We ran HSE06 on r2SCAN geometries on an O atom (bonded to 2 Ga; 3.42 Å from the defect) at an O vacancy with one H 2.2 Å away (charge -1; as H on metal; the missing O was bonded to 2 Ga and 1 Zn; the metals nearest to the vacant site are Ga at 1.2 Å, Zn at 1.9 Å, Ga at 2.4 Å, Ga at 2.7 Å and Zn at 3.1 Å) in amorphous Ga-Zn oxide (Ga:Zn = 2:1) (remark: such values missed their lab check; a learned potential made the glass; metals trap two of the electrons) and found that its ¹⁷O QCC (C_Q) is 4.88 MHz.
We ran PBE0-D3(BJ)/SMD//B3LYP-D4 on H3PO4-mediated Si–O bond scission in the SiO2 model cluster SiF3-OSiH3 in water (1 additional explicit water molecule(s), etchant 1 mol/L, associative pathway) (remark: this method missed its lab check) and found that its ΔG‡ at 25 °C (maximum rise in G from the reactants or any prior minimum) is 62.7 kJ mol⁻¹ and its log10 of the reaction rate per bond in 1/s from the Eyring equation at 25 °C with 1 M etchant is 1.8.
When the Fe_Nb defect in B-Nb2O5 in No. 15 is calculated with HSE06 (remark: this charge state isn't settled), the d_NN(Fe–O) at q = +7 is 1.79 Å, the iron displacement from the lattice site in the +7 charge state is 1.37 Å, the d_NN(Fe–O) at q = +5 is 1.80 Å, the iron displacement from the lattice site in the +5 charge state is 1.02 Å, the d_NN(Fe–O) at q = -2 is 1.88 Å and the iron displacement from the lattice site in the -2 charge state is 0.06 Å.
When a surface O atom (bonded to H and Zn, and to Zr of the adsorbate; donating an H bond to O; level with the adsorbate-free surface's top heavy atom; one of 2 alike) beside the adsorbed product of the step O-H* + ZrCl4 → O-ZrCl3* + HCl on hydroxylated wurtzite ZnO(10-10), with 3.0 terminal OH, 3.0 bridging OH and 3.0 H2O per nm² of surface (adsorbed at an areal density of 0.75/nm²) is calculated with PBEsol ΔSCF on r2SCAN+rVV10 geometries (remark: its lab check passed, but had no case like this; the product may have lower forms), the O 1s core-level binding energy (CLBE, from the surface's pre-adsorption vacuum level, aligned to one measured peak) is 535.89 eV and the ΔBE(O 1s) vs. the substrate peak is 0.84 eV.
We ran HSE06-D3(BJ)//r2SCAN+rVV10 on the etch step *Al + *OH + HF(g) + HF(g) → *Al-F + HF(g) + H2O(g) (HF turning OH into H2O, with a second HF as the proton's relay) on hydroxylated α-Al2O3(0001), with 15.3 bridging OH per nm² (1.37 nm² cell) (remark: not checked against measurements; a better way to the gas may need less; a surface atom is also pulled from its site) and found that its energy required to desorb both product molecules into the gas phase is 2.08 eV.
When random substitution of aluminum by magnesium in Ni-Al compound NiAl in No. 221 (defect-to-lattice-site ratio 11.8:100, corresponding to 24% of the aluminum positions) is calculated with PBEsol, the density of states at the Fermi level is 0.47 states/(eV atom).
We ran r2SCAN on an O atom (bonded to 2 Ga and 1 Zn; 3.25 Å from the defect) at interstitial H (charge -1; as a hydroxyl; nearest metals Ga at 2.3 Å, Ga at 2.5 Å, Ga at 2.6 Å, Zn at 2.7 Å and Ga at 2.9 Å) in amorphous Ga-Zn oxide (Ga:Zn = 5:1) (remark: such values missed their lab check; a learned potential made the glass; metals trap two of the electrons; the sign means little, as η is near 1) and found that its ¹⁷O QCC (C_Q) is 4.27 MHz and its EFG tensor asymmetry is 0.98.
We ran ωB97X-D3(BJ) on the reactant complex of the gas-phase reaction MoH2Cp2 + SiCl(OSiH3)3 → MoHCp2Cl + SiH(OSiH3)3 (singlet; second reactant: a molecular model of a chloride; surface modeled: silica) and found that its d(Mo–H) for the bond broken by the reaction is 1.67 Å, its Mo–H Mayer BO (bond cleaved in the reaction) is 0.81, its d(Si–Cl) for the bond broken by the reaction is 2.06 Å, its Si–Cl Mayer BO (bond cleaved in the reaction) is 1.09, its Mo-Cl internuclear distance for the bond formed in going from reactants to products is 4.72 Å and its MBO(Mo–Cl) for the bond formed during the reaction is 0.00.
We ran r2SCAN on HSE06 geometries on the (O_C–V_C) defect complex in cubic diamond (C) (charge +1, spin 1/2, about Cs symmetry, nucleus: C with 4 C at 1.53 to 1.55 Å, 2.42 Å from the atom with the most spin, mean of 2 alike, the higher in isotropic coupling's size of 2 such) (remark: may be spin-contaminated) and found that its N↑ − N↓ in the atom's Voronoi cell is 0.038 electrons.
When Ti(NMe2)4 adsorbed on clean Pt(111) (intact molecule, surface coverage 0.94 nm^-2) is calculated with vdW-DF2 (remark: the same calculation in r2SCAN+rVV10 missed its lab check), the adsorption energy, negative when adsorption is favourable is -1.74 eV.
We ran LAK with a full core hole on r2SCAN geometries on an O atom (of a hydroxyl; neighbours Ga at 2.05 Å (which has 5 O), Zn at 2.15 Å (4 O), In at 2.33 Å (5 O); H at 0.972 Å; 0.97 Å from the defect) at interstitial H (charge +1; as a hydroxyl; nearest metals Ga at 2.4 Å, Zn at 2.6 Å, In at 2.7 Å, Ga at 3.2 Å and Zn at 3.3 Å) in reduced-density amorphous InGaZnO4 (ρ = 4.75 g cm⁻³) (broadening of 1 eV, energy axis shifted so the ZnO peak matches experiment) (remark: not checked against measurements; a learned potential made the glass; includes a lasting rearrangement of the glass) and found that its oxygen K-edge photoabsorption cross section at peak 1 of 2 is 1.55 Mb and its σ_abs at O K-edge peak 2 of 2 is 0.84 Mb.
We ran BEEF-vdW on rev-vdW-DF2 geometries on an ordered monolayer of the thiol C7H8S (R-SH → RS* + H*, R = benzyl, H* on a surface anion) on bare (10-10) surface of AlN (2.59 molecules/nm², 2 per cell) (remark: this kind of calculation missed its lab check; such changes were mostly too negative) and found that its surface-dipole contribution to the work function change on coating (vacuum-level step, no band bending) is -0.82 eV.